When Sr2AuSn6 [Amm2] is calculated with r²SCAN, the small-sphere absorption in water over the 400–700 nm range is 20 μm²/μm³ and the small-sphere absorption in water over the 700–1350 nm range is 3.8 μm²/μm³. When trigonal CoRhSb2 [P-3m1] is calculated with r²SCAN, the small-sphere absorption in water over the 400–700 nm range is 18 μm²/μm³ and the small-sphere absorption in water over the 700–1350 nm range is 6.5 μm²/μm³. We ran r²SCAN on monoclinic Y3Au4Al7 [C2/m] and found that its small-sphere absorption in water over the 400–700 nm range is 17 μm²/μm³ and its small-sphere absorption in water over the 700–1350 nm range is 4.6 μm²/μm³. When tetragonal Zr2As3Se [P4mm] is calculated with r²SCAN, the small-sphere absorption in water over the 400–700 nm range is 11 μm²/μm³ and the small-sphere absorption in water over the 700–1350 nm range is 4.5 μm²/μm³. When tetragonal V2WMo [P4/mmm] is calculated with r²SCAN, the small-sphere absorption in water over the 400–700 nm range is 11 μm²/μm³ and the small-sphere absorption in water over the 700–1350 nm range is 4.4 μm²/μm³. We ran r²SCAN on tetragonal ScMgMo [P4/nmm] and found that its small-sphere absorption in water over the 400–700 nm range is 14 μm²/μm³ and its small-sphere absorption in water over the 700–1350 nm range is 4.4 μm²/μm³. When La4RhPTe2 [P2/m] is calculated with r2SCAN+rVV10, the small-sphere absorption in water over the 400–700 nm range is 10 μm²/μm³ and the small-sphere absorption in water over the 700–1350 nm range is 6.4 μm²/μm³. When orthorhombic Nb2AuN [Cmcm] is calculated with r²SCAN, the small-sphere absorption in water over the 400–700 nm range is 12 μm²/μm³ and the small-sphere absorption in water over the 700–1350 nm range is 4.2 μm²/μm³. When tetragonal Ba2ScO4 [I4/mmm] is calculated with r²SCAN, the small-sphere absorption in water over the 400–700 nm range is 4.9 μm²/μm³ and the small-sphere absorption in water over the 700–1350 nm range is 16 μm²/μm³. We ran r2SCAN+U on orthorhombic Np2ClF6 [Immm] and found that its small-sphere absorption in water over the 400–700 nm range is 0.75 μm²/μm³ and its small-sphere absorption in water over the 700–1350 nm range is 0.49 μm²/μm³. We ran r²SCAN on TaNi6Al [P63/mmc] and found that its small-sphere absorption in water over the 400–700 nm range is 9.8 μm²/μm³ and its small-sphere absorption in water over the 700–1350 nm range is 2.8 μm²/μm³. We ran r²SCAN on trigonal U2AsN2 [P-3m1] and found that its small-sphere absorption in water over the 400–700 nm range is 13 μm²/μm³ and its small-sphere absorption in water over the 700–1350 nm range is 4.2 μm²/μm³. When tetragonal Sr2CaZn4Ga3 [P-4m2] is calculated with r²SCAN, the small-sphere absorption in water over the 400–700 nm range is 15 μm²/μm³ and the small-sphere absorption in water over the 700–1350 nm range is 6.9 μm²/μm³. When tetragonal Zr2AuAl [P4/mmm] is calculated with r²SCAN, the small-sphere absorption in water over the 400–700 nm range is 16 μm²/μm³ and the small-sphere absorption in water over the 700–1350 nm range is 5.5 μm²/μm³. When Ca6In5Al [Cmmm] is calculated with r²SCAN, the small-sphere absorption in water over the 400–700 nm range is 22 μm²/μm³ and the small-sphere absorption in water over the 700–1350 nm range is 6.4 μm²/μm³. When tetragonal Ag15In4Al [P4/mmm] is calculated with r²SCAN, the small-sphere absorption in water over the 400–700 nm range is 21 μm²/μm³ and the small-sphere absorption in water over the 700–1350 nm range is 1.9 μm²/μm³. We ran r²SCAN on tetragonal YTi2Ir3 [P4/mmm] and found that its small-sphere absorption in water over the 400–700 nm range is 9.7 μm²/μm³ and its small-sphere absorption in water over the 700–1350 nm range is 3.3 μm²/μm³. When tetragonal Ba2IrPdGe [P4/nmm] is calculated with r²SCAN, the small-sphere absorption in water over the 400–700 nm range is 17 μm²/μm³ and the small-sphere absorption in water over the 700–1350 nm range is 7.2 μm²/μm³. When eta-W3Ni3C is calculated with r²SCAN, the small-sphere absorption in water over the 400–700 nm range is 12 μm²/μm³ and the small-sphere absorption in water over the 700–1350 nm range is 3.1 μm²/μm³. When tetragonal Rh5PtGa4 [P4/mmm] is calculated with r²SCAN, the small-sphere absorption in water over the 400–700 nm range is 16 μm²/μm³ and the small-sphere absorption in water over the 700–1350 nm range is 5.6 μm²/μm³. When HfNiPd [I4mm] is calculated with r²SCAN, the small-sphere absorption in water over the 400–700 nm range is 12 μm²/μm³ and the small-sphere absorption in water over the 700–1350 nm range is 7.7 μm²/μm³. We ran r²SCAN on tetragonal Au7InAl2 [I4/mmm] and found that its small-sphere absorption in water over the 400–700 nm range is 17 μm²/μm³ and its small-sphere absorption in water over the 700–1350 nm range is 1.6 μm²/μm³. When tetragonal Ca2AlSi2 [P4/mbm] is calculated with r²SCAN, the small-sphere absorption in water over the 400–700 nm range is 13 μm²/μm³ and the small-sphere absorption in water over the 700–1350 nm range is 6.5 μm²/μm³. We ran r²SCAN on monoclinic Ca3Pd4Ga2 [C2/m] and found that its small-sphere absorption in water over the 400–700 nm range is 31 μm²/μm³ and its small-sphere absorption in water over the 700–1350 nm range is 5.4 μm²/μm³.